Computed values

Q: What does HISS give for self-trapped holes (a peroxide at charge +2) in amorphous In-Ga oxide (In:Ga = 2:1) (on atoms within a few Å of an O site at the top of the valence band, originally bonded to Ga at 1.94 Å, In at 2.14 Å, In at 2.14 Å) (remark: a learned potential made the glass; not checked against measurements, and a related check on crystals missed; a single hole may be bound too weakly; one site in one model)?
A: The effective correlation energy U is -0.94 eV.

Task: estimate the RPBE//rev-vdW-DF2 result for the step AlI₃(ad) + [Co(tmeda)Cl₂](ad) → AlClI₃(ad) + [Co(tmeda)Cl](ad) at the Al/Co-terminated (110) face of CoAl (tmeda: tetramethylethylenediamine) (remark: this method puts whole depositions too far uphill; may include the slab's own magnetism; an adsorbate has partly split).
Answer: reaction energy for separately adsorbed reactants and products 0.04 eV

Task: estimate the LAK ΔSCF on r2SCAN geometries result for a C atom (bonded to 6 Ti at 2.04 to 2.16 Å; 4.0 Å from the defect's centre; 2.0 Å into the electrode from the electrode's outer plane) at a C vacancy (2.0 Å into the electrode from the electrode's outer plane) in a stack of monoclinic HfO2(001) between Ti3AlC(001) electrodes (remark: atoms' shifts narrowly missed their lab check; one small model of the interface; the stack's own moments are left out).
Answer: defect-induced shift in the C 1s binding energy of the same atom 0.04 eV

Task: estimate the rev-vdW-DF2 result for c-[CH₂CHCHCHCHCHCHCH]* + O* → c-[CHCHCHCHCHCHCHCH]* + OH* on Cu(111) (remark: not checked against measurements).
Answer: reaction energy for separately adsorbed reactants and products -0.69 eV

Task: estimate the GGA-PBEsol result for wurtzite ZnO containing 58.3 at.% magnesium relative to total cations (stress-free, one quasi-random Mg28Zn20O48 cell) (remark: not checked against measurements).
Answer: kt2 (electromechanical coupling) 16.6 %

Q: What does LDA + Landauer transport give for Mn at the symmetric Σ9 (221)[11̄0] tilt GB in Ir (fcc) (substituting for Ir, 2.25 solute atoms per nm²) (remark: the same calculation in r2SCAN missed its lab check on pure metals' clean boundaries; what a magnetic solute adds depends strongly on the functional; may not be converged)?
A: The specific resistance of the spin-up channel is 1.24 fΩ m² and the spin-down resistance-area product is 1.49 fΩ m².

Q: What does GGA-PBEsol give for the band of the antisymmetric N-C stretch of CH3 bonded to N (mixed with the skeletal bend at Al bonded to four N; one mode per cell) at the reacting site after the step SiMe3(NMe2) → SiMe3* + NMe2* on bare AlN(10-10) (0.9 nm² cell) (remark: not checked against measurements; the product may have lower forms)?
A: The infrared intensity I⊥ (per cell, field perpendicular to the surface plane) is 0.1 km/mol.

Q: What does B3LYP-D4/C-PCM with no outer waters give for [Cd(HO₂)(H₂O)₅]+ (solvent: water) (octahedral, singlet, ligand bound by 1 O, protonated at O; ligand, in any protonation state: peroxide) (remark: a structure keeps a stray imaginary mode)?
A: The interatomic distance from Cd to the ligand's O donor atom is 2.213 Å, the length of the shortest Cd–OH₂ bond is 2.346 Å and the greatest cadmium–oxygen bond length to an aqua ligand is 2.401 Å.